crystal & symmetry & system & method & remark & result \\
\hline
OH-terminated α-cristobalite SiO₂(101) bearing 4.9 single Si–OH groups per square nanometer & - & C atom (in C2H6GaO3; bonded to 3 H and Ga) of the adsorbed product of the step O-GaMe2* + O3 → O-GaMe(CH2-OOOH)* (earlier: GaMe3 binds at O-H and loses Me as CH4), coverage 0.61 per nm² & HSE06 ΔSCF on r2SCAN+rVV10 geometries & not checked against measurements; the product may have lower forms & shift in carbon 1s binding energy from that of carbon bonded to 3 H and Ga in trimethylgallium vapour -0.13 eV \\
Me2AlCl on bare W(110) & - & coverage 0.88 per nm², reacted: split into AlC2H6 (on W) and Cl (on W), 1 Al-Cl bond opened & rev-vdW-DF2 & the same calculation in r2SCAN+rVV10 missed its lab check; counts from the monomer, though the vapour can be largely dimers; other products may be lower & adsorption energy with surface reaction, referenced to the gas-phase molecule (exothermic negative) -2.43 eV \\
single Cu-for-Ni substitution 2.1 Å under the mixed Al–Ni termination of NiAl(110) & - & - & rev-vdW-DF2 & - & perpendicular height of copper measured from the outermost atoms of the clean surface -2.10 angstrom; Cu displacement from the ideal lattice site 0.05 angstrom; Cu–Al nearest-neighbour distance 2.52 angstrom; Cu–Ni nearest-neighbour distance 2.78 angstrom; Bader effective charge of Cu -1.13 e; maximum host-atom displacement 0.08 angstrom \\
monoclinic (P21/c) HfO2 with Y on 12.5% of the cation sites and compensating vacancies on 3.12% of the O sites, with the dopants filling adjacent cation planes in turn, normal to the polar phase's a axis & - & stress-free, Hf28Y4O62 cell & r2SCAN+rVV10 & not checked against measurements & tr(ε_∞)/3 4.45 \\
monoclinic zirconia & P2₁/c, No. 14 & Tc_Zr, in its lowest form at each charge & HSE06 & the supercell may bias an open shell's anisotropy; not checked against measurements & E_f(strained) − E_f(unstrained) for q = +1 at E_F = E_VBM, hydrostatic ΔV/V_0 = -1.5% -123 meV; E_f(strained) − E_f(unstrained) for q = +1 at E_F = E_VBM, hydrostatic ΔV/V_0 = +1.5% 111 meV; strain-induced shift in formation energy under -2% in-plane biaxial strain on (001), q = +1, E_F = E_VBM -328 meV; strain-induced shift in formation energy under +2% in-plane biaxial strain on (001), q = +1, E_F = E_VBM 197 meV; change in defect formation energy at -1% strain under uniaxial stress along [100], charge state +1, Fermi level at the VBM -58 meV; change in defect formation energy at +1% strain under uniaxial stress along [100], charge state +1, Fermi level at the VBM 57 meV \\
rhombohedral InGaZnO₄ (R3m) with Ge substituting for 11.1% of the In (1.4×10²¹ dopants per cm³) & - & crystal with Ga and Zn in separate layers, periodic array of neutral dopants, at the undoped r2SCAN lattice, no spin-orbit coupling & LAK on r2SCAN geometries & not checked against measurements & dopant scattering strength for electrons 1.51 eV from the band edge at scattering vector 0.73 Å⁻¹, as rms matrix element times cell volume 14 eV Å³ \\
polar orthorhombic HfO₂ doped with 50% Zr (cation-site basis), dopant-ordered by filling adjacent cation planes perpendicular to the Pca2_1 c axis in turn & - & stress-free, Hf16Zr16O64 cell & HSE06 & - & calculated energy gap (counting any defect levels) 5.66 eV \\
a-InGaZnO₄ cooled at a rate of 3 × 10¹² K/s & - & O atom (bonded to 2 Ga and 1 Zn at 1.89 to 2.02 Å), defect-free, quenched sample 3 & LAK on r2SCAN geometries & such values missed their lab check; a learned potential made the glass & ¹⁷O NMR quadrupolar coupling parameter C_Q -1.69 MHz \\
MoSi2 & I4/mmm & Li migration by the vacancy mechanism, on Si's site, paired with a vacancy of Si, rich limits set by the pure elements or spontaneous vacancies, ignoring other compounds & r2SCAN & this method missed its lab check; may not be converged with the cell's size; diffusion in real samples may be far faster & activation energy of diffusion with equilibrium vacancies, Mo-rich 2.82 eV; activation energy of diffusion with equilibrium vacancies, Si-rich 3.52 eV \\
polar orthorhombic (Pca21) Hf₀.₅Zr₀.₅O₂ with Ca on 3.12% of the cation sites and compensating vacancies on 1.56% of the O sites & - & (111) film at +1% biaxial strain, one quasi-random Zr16Hf15CaO63 cell, lowest unconstrained path found for polarization reversal in 32 formula units & HSE06 on r2SCAN+rVV10 geometries & - & calculated energy gap (at the transition state) 5.63 eV \\
gaseous CoCl3 & - & - & ωB97M(2)//PBE0-D3(BJ) & - & energy of the broken-symmetry triplet relative to the quintet 79.8 kJ/mol \\
the gas-phase dissociative ionization e⁻ + ZnMeBr → ZnBr + CH3⁺ + 2 e⁻ & - & - & r2SCAN-D4//ωB97X-D3(BJ) & not checked against measurements & thermodynamic threshold energy at 0 K 13.10 eV \\
Si(100)-(2×1), with one OH and one H on each dimer, and every OH on the same side of the row & - & reaction O-H* + O-SiH2Cl* → (O)2SiH2* + HCl (later ligand exchange; following O-H* + SiH2Cl2 → O-SiH2Cl* + HCl; the grafted Si is bonded to one O of the surface), 1.18 nm² cell & rev-vdW-DF2//r2SCAN+rVV10 & r2SCAN+rVV10 missed its lab check on barriers & energy barrier 1.06 eV; reverse activation barrier measured from the adsorbed final state 0.82 eV \\
hcp Ru(0001) / Zr-terminated CrB-type ZrSi(010) junction & - & listed from the bottom up, matched at 15:7 surface cells, strained by up to 2.1%, each crystal's close-packed rows turned from the last one's by 5° & LAK + Landauer transport & the same calculation in r2SCAN missed its lab check on sharp joins of pure metals; an idealized interface & resistance-area product 3.41 fΩ m²; R̄ (incident from bottom Ru) 88.7 %; R̄ (incident from the upper ZrSi) 41.2 %; Landauer conductance per unit area 0.1905 ×10¹⁵ S/m² \\
amorphous Si₃N₄ with surface densities of 4.3 NH₂ and 4.3 NH per nm² & - & HfCl4 adsorbed on a full inhibitor layer of hexafluoroacetylacetone (enol) (bound by Hhfac + NH2* → C5HO2F6* + NH3; 1.7 per nm²), less one molecule per cell,, 1.16 nm² cell, gas at 10 Pa & transition-state theory on ωB97M-V//r2SCAN+rVV10 & not checked against measurements; one patch of a glass that a learned potential made; the slab has a lower form; with estimated vibrations & lg θ_eq for molecular adsorption at 250 °C, with no reactions considered 0.0 \\
monoclinic hafnium oxide & - & Ag_Hf, in its lowest form at each charge & r2SCAN & not checked against measurements & relaxation volume in charge state -2 with the Fermi level at the valence band maximum 7.6 Å3; relaxation volume in charge state -2 with the Fermi level at the conduction band minimum 5.9 Å3 \\
amorphous In-Ga-Zn-O (In:Ga:Zn = 2:2:1) & - & In atom (bonded to 6 O; 2.71 Å from the defect) at interstitial H (charge -1; as H on metal; nearest metals Ga at 1.8 Å, In at 2.0 Å, In at 2.7 Å, In at 3.0 Å and Ga at 3.0 Å) & r2SCAN & such values missed their lab check, which had only other elements; a learned potential made the glass; usually not the lowest form at this charge & ¹¹⁵In NQCC (C_Q) 174 MHz; asymmetry parameter η of the electric field gradient tensor 0.15 \\
an isolated pair of neutral Ca and Sr atoms & - & lowest electronic state found, spin-unrestricted & scalar-relativistic r2SCAN & spin-contaminated, so the true ground state's may differ & net number of unpaired spins at a separation of 1.2 Å 0.00; net number of unpaired spins at a separation of 3 Å 0.00; net number of unpaired spins at a separation of 3.25 Å 0.00; net number of unpaired spins at a separation of 3.5 Å 0.00 \\
H + Mg system (two neutral atoms in free space) & - & lowest electronic state found & scalar-relativistic r2SCAN & - & highest occupied one-electron energy level at an internuclear separation of 0.25 Å -3.57 eV; highest occupied one-electron energy level at an internuclear separation of 0.3 Å -3.52 eV; highest occupied one-electron energy level at an internuclear separation of 0.35 Å -3.49 eV; highest occupied one-electron energy level at an internuclear separation of 0.4 Å -3.47 eV; highest occupied one-electron energy level at an internuclear separation of 0.45 Å -3.46 eV; highest occupied one-electron energy level at an internuclear separation of 0.5 Å -3.46 eV \\
gas-phase dissociation GeH2(NMe2)2 → GeH2(NMe2) + NMe2 & - & - & r2SCAN-D4//ωB97X-D3(BJ) & not checked against measurements & bond dissociation energy (BDE) at 0 K 2.64 eV \\
N-doped 3C-SiC (F-43m) with 6.25% of the C sites substituted (3.0×10²¹ cm⁻³) & - & periodic array of neutral dopants, at the undoped r2SCAN lattice, no spin-orbit coupling & LAK on r2SCAN geometries & not checked against measurements & v_doped/v_undoped (band velocity at the Fermi surface, supercell folding corrected) 1.01; spectral weight of the band crossing E_F after unfolding 95 %; relative N weight in the band's Fermi-surface states 3.2 %; projection of the pristine host band onto the atom the dopant replaces, at the Fermi surface 1.4 % \\
pristine α-Al₂O₃(0001) & - & Cl atom (bonded to Ti, and to Al of the surface; Cl-Ti 2.66 Å, Cl-surface Al 2.21 Å; one of 2 alike) of intact adsorbed TiCl4, coverage 0.73 per nm² & r2SCAN on r2SCAN+rVV10 geometries & partly dissociated, with a bond stretched by over 18% & ground-state partial charge on Cl from Bader analysis -0.72 e; final-state Bader charge of Cl, including the core-hole charge 0.00 e; core-hole-induced increase in the adsorbate's Bader electron count (overestimates CT) 0.22; spread of the Cl 2p3/2 initial-state shifts across like atoms (highest minus lowest) 0.08 eV \\
amorphous In-Ga-Zn-O (In:Ga:Zn = 1:2:1) & - & O atom (bonded to 1 In and 2 Ga at 1.86 to 2.24 Å), defect-free, quenched sample 2 & r2SCAN & such values missed their lab check; a learned potential made the glass & ¹⁷O NMR quadrupolar coupling parameter C_Q 4.66 MHz; asymmetry parameter η of the electric field gradient tensor 0.53 \\
an isolated pair of neutral P and Y atoms & - & lowest electronic state found, head-on collision, by centre-of-mass energy & scalar-relativistic ωB97M-V & not checked against measurements & distance of closest approach at 1000 eV 0.524 angstrom; distance of closest approach at 3000 eV 0.3488 angstrom \\
amorphous In-Ga-Zn-O (In:Ga:Zn = 1:3:2) & - & O atom (bonded to 2 Ga and 1 Zn at 1.84 to 2.01 Å), defect-free, quenched sample 1 & HSE06 on r2SCAN geometries & such values missed their lab check; a learned potential made the glass & ¹⁷O NMR quadrupolar coupling parameter C_Q 6.44 MHz \\
HfF4 adsorbed on TiN(111), with a full layer of O in the places of the next N & - & coverage 1.08 per nm², intact & r2SCAN+rVV10 & partly dissociated, with a bond stretched by over 18%; an idealized termination; at best metastable, as a reacted form is lower in r2SCAN+rVV10; a bond of the surface opens & shortest bond from adsorbate Hf to surface O 2.07 angstrom; shortest bond from adsorbate F to surface Ti 1.87 angstrom; largest Hf-F bond length change upon adsorption 0.439 angstrom \\
amorphous In-Ga-Zn-O (In:Ga:Zn = 1:1:2) & - & H atom (of a hydroxyl; nearest O at 0.984 and 1.85 Å; its O has Ga at 1.85 Å (which has 4 O), In at 2.36 Å (4 O), In at 2.44 Å (5 O)) at interstitial H (charge -1; as a hydroxyl; nearest metals Ga at 2.4 Å, In at 2.7 Å, In at 2.8 Å, Zn at 3.0 Å and In at 3.0 Å) & r2SCAN & such values missed their lab check, which had only other elements; a learned potential made the glass; it may ionize in a larger cell; metals trap two of the electrons, and in HSE06 such forms are almost never as stable as charge +1; includes a lasting rearrangement of the glass & nuclear quadrupole coupling constant C_Q of ²H 0.239 MHz; asymmetry parameter η of the electric field gradient tensor 0.08 \\
CoSi deposition on CoSi(100) (Co/Si termination) by thermal ALD cycles of CoCl₂(tmeda)–SiHCl₃–H₂ & - & doses: 10 Pa for 2 s then 100 Pa for 10 s then 100 Pa for 10 s, with 5 s purges, tmeda: tetramethylethylenediamine & a mean-field microkinetic model on RPBE//rev-vdW-DF2 (worse than guessing on published processes) & this model missed its lab check; growth from the precursor alone may be false; the precursor already loosens a ligand as it lands; the model has no sink for the precursor's carbon, so any that stays limits growth; some by-products' volatility is assumed; etching; that may be false, as this functional puts deposition too far uphill; the amount may depend on the film's assumed reach; etching may be this functional's error & net Co GPC at 300 °C -5.6 atoms/nm²; net Si GPC at 300 °C -5.6 atoms/nm²; net Co GPC at 400 °C -7.5 atoms/nm²; net Si GPC at 400 °C -7.5 atoms/nm² \\
Cu(111) with adsorbed CH₃NC(CH₃)N & - & - & rev-vdW-DF2 & - & net atoms-in-molecules (AIM) charge of the adsorbate -0.82 e; adsorption-induced work function change at a coverage of one adsorbate per 0.9 nm² -0.96 eV; highest harmonic wavenumber of the adsorbate 3061 cm^-1 \\
gas-phase dissociative ionization e⁻ + AlCl(OMe) → Al(OMe)⁺ + Cl + 2 e⁻ & - & - & r2SCAN-D4//ωB97X-D3(BJ) & not checked against measurements & thermodynamic threshold energy at 0 K 11.77 eV \\
(111)-oriented CoSi₂ with a bare surface ending in the atomic planes Si, Co, Si & - & C atom (bonded to 3 H and C) of intact adsorbed EtCOOH, coverage 0.91 per nm² & PBEsol ΔSCF on r2SCAN+rVV10 geometries & its lab check passed, but had no case like this; at best metastable, as a reacted form is lower; the hole is probably overscreened in this small cell; a charge-transfer final state, so the main line may lie higher & C 1s core-level binding energy relative to E_F (calibrated against one experimental peak) 285.70 eV \\
Ir(cyclo[CCHCHCHCH])(C2H4)2 adsorbed on Al/Ir-terminated IrAl(110) & - & - & RPBE//rev-vdW-DF2 & the same calculation in rev-vdW-DF2 missed its lab check & E_f [reference phases: Ir(s), CH₄(g), H₂(g)] 11.77 eV \\